Computed values

the gas-phase fragmentation [WHF₅]⁺ (rearranged structure) → [WF₅]⁺ + H was studied in ωB97M-V//ωB97X-D3(BJ) (remark: not checked against measurements), where its dissociation energy at 0 K equals 2.23 eV. Within DD-RSH-CAM, substitutional Li on the Mg site in rutile MgF₂ (remark: a lower state may be missing; this method missed its lab check on levels) is found to have a zero phonon line (electron capture at charge 0) of 9.72 eV, a relaxation energy (electron capture at charge 0) of 2.58 eV, a mean phonon energy (electron capture at charge 0) of 50 meV, a lower bound on the Huang Rhys factor (electron capture at charge 0) of 52.0, a classical barrier to nonradiative capture (electron capture at charge 0) of 4.94 eV and an emission peak if radiative (electron capture at charge 0) of 7.14 eV. Within scalar-relativistic r²SCAN, an isolated pair of neutral Rb and Ta atoms (lowest electronic state found) is found to have an energy of the next electron configuration found above the lowest (1.8 Å apart) of 0.81 eV, an energy of the next electron configuration found above the lowest (2 Å apart) of 0.31 eV, an energy of the next electron configuration found above the lowest (2.2 Å apart) of 0.05 eV, an energy of the next electron configuration found above the lowest (2.4 Å apart) of 0.13 eV, an energy of the next electron configuration found above the lowest (2.6 Å apart) of 0.22 eV and an energy of the next electron configuration found above the lowest (2.8 Å apart) of 0.25 eV. Within DD-PBE0 on HSE06 geometries, a pair made of substitutional N on the O site and substitutional Al on the Ga site in monoclinic ZnGaInO₄ [P2/m] (Ga and Zn ordered in rows, charge +2, spin 1/2, on the O site with 2 Ga and 2 Zn at a mean 1.99 Å, about Cs symmetry, nucleus: Zn with 3 O at 1.97 to 1.98 Å and 1 N at 2.12 Å, 2.12 Å from the atom with the most spin, mean of 2 alike) (remark: the isotropic part lacks core polarization) is found to have an isotropic ⁶⁷Zn hyperfine coupling a of 18.9 MHz and an axial ⁶⁷Zn hyperfine coupling b (A∥ = a + 2b) of 4.65 MHz. gadolinium-doped wurtzite AlN (16.7% of cation sites) ((0001) film at +3% biaxial strain, one quasi-random Al40Gd8N48 cell, uniform polarization reversal through the layered hexagonal structure) was studied in r²SCAN+rVV10 (remark: 4f levels left out), where its volume per cation site (at the transition state) equals 21.80 Å³, its c/a ratio (at the transition state) equals 1.370 and its calculated band gap (at the transition state) equals 2.21 eV. gaseous SnHEt (name: ethylhydridotin) was studied in binary-encounter-Bethe (BEB) theory on Hartree-Fock orbitals with an ωB97M-V threshold (remark: not checked against measurements), where its electron-impact ionization rate coefficient (Maxwellian electrons, kT = 2 eV) equals 7.5e-16 m³/s, its electron-impact ionization rate coefficient (Maxwellian electrons, kT = 3 eV) equals 4.4e-15 m³/s, its electron-impact ionization rate coefficient (Maxwellian electrons, kT = 5 eV) equals 2.2e-14 m³/s and its electron-impact ionization rate coefficient (Maxwellian electrons, kT = 10 eV) equals 9.2e-14 m³/s. Within r²SCAN+rVV10, an isolated TiO₂(001) slab of 6 cation layers cleaved from bulk anatase (I41/amd) (2×2 cell, with 3 HCl taken up on each face per 57 Å² cell) (remark: not checked against measurements; sensitive to the arrangement of H) is found to have a mean bond length of O bound to 3 cations (at the face with the lower vacuum level) of 1.95 Å, a mean Bader charge of O bound to 3 cations (at the face with the lower vacuum level) of -1.18 e, a mean bond length of OH bound to 2 cations (at the face with the lower vacuum level) of 2.05 Å, a mean Bader charge of OH bound to 2 cations (at the face with the lower vacuum level) of -0.63 e, a mean bond length of H2O bound to 1 cation (at the face with the lower vacuum level) of 2.13 Å and a mean Bader charge of H2O bound to 1 cation (at the face with the lower vacuum level) of 0.03 e. Within LAK + Boltzmann transport with a constant mean free path, orthorhombic AlAu₂ [Pnma] (r2SCAN structure, axes b < a < c) (remark: not checked against measurements) is found to have a transverse orbital magnetoresistance Δρ/ρ (averaged over three axes, with field times mean free path at 100 T nm) of 3.5 %, a transverse orbital magnetoresistance Δρ/ρ (averaged over three axes, with field times mean free path at 1000 T nm) of 70 %, a longitudinal orbital magnetoresistance Δρ/ρ (averaged over three axes, with field times mean free path at 100 T nm) of 1.8 % and a longitudinal orbital magnetoresistance Δρ/ρ (averaged over three axes, with field times mean free path at 1000 T nm) of 37 %. An interstitial N atom in baddeleyite (ZrO₂) (in the growth that favours it most, with chemical potentials relative to the elements of -1.03 eV for N) was studied in r²SCAN with HSE06 band edges (remark: a lower state may be missing; the guest may have taken a host atom's site; not checked against measurements), where its formation energy with Fermi level at valence band top (charge -3) equals 15.20 eV. Within HISS, an interstitial H atom in monoclinic HfO₂ (net spin 1 μB at charge 0 and 0 μB at charge -1) (remark: one charge is never the lowest (negative U); this method missed its lab check) is found to have a transition level above valence band (0/-1) of 3.30 eV and a transition level below conduction band (0/-1) of 3.28 eV. Within r²SCAN+rVV10, the amorphous phase of ZrSiO₄ (over 5 cells of 108 atoms) (remark: a learned potential made the glass) is found to have a density of 3.84 g/cm³. Within CCSD(T)//ωB97X-D3(BJ), the Zr(OH)₂ + Cl⁻ channel of DEA to gaseous ZrCl(OH)₂ (remark: not checked against measurements; a ground state's spin is unsure) is found to have a thermochemical threshold energy at 0 K of 1.96 eV.